- Zn$_3$Hg$_2$CdSe$_6$ (010) surface in #8, film 6.3 angstroms in thickness: PBEsol+D3 ionization energy 5.70 eV
- 4H-silicon carbide (10$\bar{1}$0) surface in #186, slab thickness 8.0 Å, H-passivated: PBE0@PBE ionization energy 5.99 eV
- SnGeSe$_2$ in #26, 2D form, layer number N = 1: DFT (LDA) (remark: doubtful) ionization energy 4.64 eV
- Mg$_3$CaCl$_8$ in #12: PBE+D3(BJ) electron effective mass m* 0.40 m_e
- A15 triniobium aluminide, magnesium-for-aluminum substitution ($\mathrm{Mg_{Al}}$), Mg doping level: 25%: DFT-PBEsol average DOS within approximately ±0.4 eV of the Fermi level 1.265 states/eV per atom
- HfYC$_4$ in #47, calcium-for-yttrium substitution ($\mathrm{Ca_{Y}}$), Ca doping level: 25%: DFT-PBEsol average DOS within approximately ±0.4 eV of the Fermi level 0.216 states/eV per atom
- 3R-WS2 in R3m, sheet, 1 layer: PBE+D3(BJ) electron effective mass m* 0.32 m_e
- Tl$_2$Ag$_2$AsCl (100) surface in #31, film 9.2 angstroms in thickness: DFT-PBEsol (remark: doubtful: it includes the strain energy of another functional's geometry) specific surface energy 0.31 J/m^2
- Al$_2$ScP$_3$ (11$\bar{2}$0) surface in #187, film 7.2 angstroms in thickness: PET-OMAD-S (machine-learned potential) specific surface energy 1.03 J/m^2
- FeB-type titanium monosilicide, neutral titanium interstitial ($\mathrm{Ti_{i}}$), in the titanium-rich limit, using a cell of 32 atoms: DFT (r2SCAN) defect formation enthalpy ΔH$_f$ 5.56 eV
- body-centered tetragonal zinc oxide (100) surface, film 11.1 angstroms in thickness: DFT (LDA) specific surface energy 0.83 J/m^2
- LaFeSi in P4/nmm, neutral La vacancy, 24-atom cell: DFT (r2SCAN) mean radial displacement of the defect's first coordination shell (positive outward) -0.014 Å, displacement d$_{max}$ of the most displaced host atom 0.054 Å
- In$_2$CS in #160: DFT-PBE a-axis length 3.840 Å, cell parameter along the c axis 20.11 Å, mass per unit volume 5.310 g cm⁻³, avg. NN distance r$_{NN}$ 2.293 Å, minimum atomic pair distance r$_{min}$ 2.174 Å
- Mg$_4$CdO$_5$ in #119: DFT-PBEsol calculated maximum bandgap in the neighbourhood of the Fermi energy 1.809 eV, calculated energy separation between the highest filled and lowest empty states 1.809 eV
- InBPSb in P3m1, (11-20) surface, 3.9 Å film: DFT-PBE E$_{vac}$ − E$_{CBM}$ 4.22 eV
- Ti$_2$LaKO$_6$ in #123, neutral vacant potassium site ($\mathrm{Va_{K}}$), 40-atom supercell: vdW-DF2 calculated maximum bandgap in the neighbourhood of the Fermi energy 2.023 eV, calculated energy separation between the highest filled and lowest empty states 0.000 eV
- GaSbP6 in R3m: DFT-PBEsol mean atomic volume 18.7 Å3/atom
- CoMo$_2$S$_4$ (100) surface in #12, film 11.3 angstroms in thickness: DFT (r2SCAN) (remark: doubtful: it includes the strain energy of another functional's geometry) specific surface energy 2.50 J/m^2
- TiZrHf$_2$O$_8$ in #6, neutral vacant oxygen site ($\mathrm{Va_{O}}$) (next to 1 Hf and 2 Zr), 24-atom supercell: DFT-PBEsol calculated maximum bandgap in the neighbourhood of the Fermi energy 2.722 eV, calculated energy separation between the highest filled and lowest empty states 0.039 eV
- SnGeTe$_2$ (010) surface in #8, film 6.4 angstroms in thickness: DFT-PBEsol ionization energy 4.54 eV
- Au in Fm-3m, (111) surface, 11.8 Å film: r2SCAN+D3(BJ) work function 5.14 eV; vs lab value: work function = 5.33 eV (single crystal, (111) face, recommended from several methods)
- β-Mg2P2O7 in C2/m, (110) surface, 10.0 Å film: DFT-PBEsol specific surface energy 0.51 J/m^2
- W$_2$CdZn$_5$N$_8$ in #1: DFT (LDA) directional harmonic mean hole mass ⟨1/m$_h$*⟩⁻¹ 1.416 m_e
- VNbMn$_2$O$_7$ in #8: MACE-MPA-0 (machine-learned potential) G$_H$ 25.76 GPa, Hill Young's modulus E$_H$ 70.99 GPa, max. Γ phonon freq. (computed cell) 830.7 cm-1, mixing energy relative to Mn$_2$V$_2$O$_7$ and Mn$_2$Nb$_2$O$_7$ in the C2/m structure -5.562 meV/atom, Poisson's ratio (Hill) 0.378, polycrystalline longitudinal sound velocity 5.808 km s⁻¹